Compound  Space group  Case  Theory  Remark  Result
amorphous Al2O3 with 7.2×10¹⁴ OH/cm²  -  reaction Mo(CO)6 → Mo(CO)5* + CO at a full inhibitor layer of butylamine (bound by BuNH2 + OH* → C4H10N* + H2O; 3.6 per nm²), less one molecule per cell,, 1.11 nm² cell, gas at 10 Pa  transition-state theory on rev-vdW-DF2//r2SCAN+rVV10  not checked against measurements; an unconfirmed saddle; one patch of a glass that a learned potential made; the slab has a lower form; with estimated vibrations  Arrhenius activation energy for reaction from the adsorbed state (250 °C) 1.12 eV; log k (base 10, k in s⁻¹) for the surface reaction from the adsorbed state at 250 °C 1.6; log10(k_rev/s⁻¹) at 250 °C 12.8; log10 of the reaction probability per surface collision at 250 °C -10.9
a free-standing (110) film of 8 cation layers cut from tetragonal (P42/nmc) HfO2  -  indexed on a 3.6 × 3.6 × 5.2 Å cell, in-plane lattice relaxed, with areas as cut, bare  one-shot HSE06 on r2SCAN+rVV10 orbitals and geometries  not checked against measurements; the k-mesh can miss a band edge  χ (bulk CBM, two-surface average) 2.74 eV
an O vacancy near the interface of amorphous SiO2 on amorphous InGaZnO4  -  1.3 Å into the amorphous InGaZnO4 from interface 1, total charge +1, reaction: H in the O vacancy → the vacancy + H on a nearby anion  hybrid DFT (HSE06)  one path at one site in one model; the products have a lower arrangement; not checked against measurements  reverse activation energy 0.60 eV; energy change of the reaction (products minus reactants) 0.91 eV
F-substituted SnO2 (P42/mnm, 1.04% of the O sublattice, dopant concentration 5.7×10²⁰ cm⁻³)  -  periodic array of neutral dopants, at the undoped r2SCAN lattice, no spin-orbit coupling  LAK on r2SCAN geometries  the same calculation in HSE06 missed its lab check  computed doping-induced band gap change between the host-like band edges -0.041 eV
an antiparallel bilayer of GaSe-type AlS on H-MoTe2 in AbA AccA stacking  -  sites lettered from the bottom, anions in capitals, strained to a common lattice  optB86b-vdW  not checked against measurements; sensitive to the choice of valence shells  energy relative to AbA BaaB stacking 67.23 meV per unit cell; vertical distance between the nearest atomic planes of adjacent layers 3.928 Å
rutile SnO2  -  Mg on the Sn site (MgSn), charge +1, spin 3/2, about Cs symmetry, nucleus: Sn with 6 O at 2.06 to 2.10 Å, 4.26 Å from the atom with the most spin, mean of 2 alike  r2SCAN on HSE06 geometries  a lower, rearranged state exists; the ground state is unsure  atomic spin population (Voronoi partitioning) 0.000 electrons
aqueous-phase conversion of [Mo(H2O)6]³⁺ to [MoCl(H2O)5]²⁺ by coordination of Cl⁻ and loss of H2O  -  -  PBE0-D3(BJ)/SMD//B3LYP-D4 with no outer waters  the same calculation in ωB97M-V/SMD missed its lab check; the method's mean absolute error on like measurements is 8.8 log units  log K for binding at 25 °C 12.7
the gas-phase reaction GeMe3(NH2) → GeMe3 + NH2  -  -  CCSD(T)//PBE0-D3(BJ)  not checked against measurements  BDE_298 373.7 kJ/mol
Ru2NbAl  Fm-3m  -  LAK  not checked against measurements; it has a gap in HSE06, so may be no metal  combined area of the spin-up and spin-down Fermi surfaces 0.670 Å⁻²; mean Fermi velocity vF 3.23 ×10⁵ m/s; N(EF) 0.0201 states/(eV atom)
(101) surface of α-cristobalite SiO2 with a single-silanol density of 4.9 nm⁻²  -  surface O atom (bonded to Si, and to Si of the adsorbate; level with the adsorbate-free surface's top heavy atom) beside the adsorbed product of the step O-SiMe2(NMe2)* + HCOOH → O-SiMe2(O2CH)* + HNMe2 (earlier: SiMe2(NMe2)2 binds at O-H and loses NMe2 as HNMe2), coverage 0.61 per nm²  r2SCAN ΔSCF on r2SCAN+rVV10 geometries  its lab check passed, but had no case like this; the product may have lower forms  O 1s XPS peak position on a binding-energy scale zeroed at the adsorbate-free surface's vacuum level and calibrated with one measured line 538.02 eV; O 1s core-level shift with respect to the substrate line 0.04 eV; initial-state part of BE(O 1s) − BE(substrate O 1s) 0.03 eV; final-state (screening) contribution to the O 1s binding energy shift from the substrate line 0.01 eV
a-InGaZnO (In:Ga:Zn = 1:1:2)  -  O atom (bonded to 1 In, 1 Ga and 2 Zn; 2.84 Å from the defect) at an O vacancy (charge +2; the missing O was bonded to 1 In, 1 Ga and 2 Zn; nearest metals Zn at 2.4 Å, In at 2.5 Å, Zn at 2.7 Å, Zn at 2.9 Å and Ga at 3.0 Å)  LAK on r2SCAN geometries  such values missed their lab check; a learned potential made the glass; includes a lasting rearrangement of the glass; the sign means little, as η is near 1  oxygen-17 quadrupolar coupling C_Q 3.24 MHz
aqueous conversion of [Cd(HO2)2(H2O)4] (octahedral, singlet, ligand bound by 2 O, protonated at O ×2) to [Cd(HO2)(H2O2)(OH)(H2O)2] (square pyramidal, singlet, ligand bound by 1 O and 1 OH, protonated at O ×2 and coordinated O)  -  balanced by liquid water; ligand, in any protonation state: peroxide  LC-ωPBE-D3(BJ)/SMD//B3LYP-D4 with no outer waters  not checked against measurements  standard Gibbs energy change at 25 °C -13.4 kJ/mol
interstitial C at the coincidence interface of tetragonal MoSi2(110) with TiN(001)  -  one solute atom per 1.06 nm², matched at 6:12 surface cells, rotated by 1.7°, TiN strained by 2.7% and -3.8%  RPBE  the same calculation in r2SCAN missed its lab check; an idealized interface, with no sites tried inside the TiN  ΔW_sep per solute atom (Rice-Wang), solute on the TiN fracture surface, negative for embrittlement 1.35 eV
bare Ru(0001)  -  reaction AlMe2(OiPr) → AlMe(OiPr)* + Me* (AlMe2(OiPr) = isopropoxodimethylaluminium) at a full inhibitor layer of (dimethylamino)trimethylsilane (bound by SiMe3(NMe2) → SiC5H14N* + ½ H2; 1.9 per nm²), less one molecule per cell,, 1.57 nm² cell  r2SCAN+rVV10  not checked against measurements; an unconfirmed saddle  energy of the transition state with respect to the separated reactants -2.56 eV
OH- and NH-terminated β-Si3N4(0001) (6.0 OH/nm², 6.0 NH/nm²)  -  methoxo(methyl)bis(methylcyclopentadienyl)hafnium adsorbed, 1.50 nm² cell  ωB97M-V//r2SCAN+rVV10  not checked against measurements; the slab has a lower form  energy change on adsorption of the intact molecule (negative if bound) -1.19 eV
hydroxylated monoclinic ZrO2(-111) with 4.5 bridging OH nm⁻²  -  reaction O-H* + MoO2Cl2 → O-MoO2Cl* + HCl at a full inhibitor layer of butanal (bound by butanal + H* → C4H9O*; 3.0 per nm²), 1.33 nm² cell, gas at 10 Pa  transition-state theory on HSE06-D3(BJ)//r2SCAN+rVV10  not checked against measurements; a lower path may exist; from a constrained structure, not a true saddle; the top may be a constrained point on the way into the layer; with estimated vibrations  log k (base 10, k in s⁻¹) for the surface reaction from the adsorbed state at 400 °C 5.4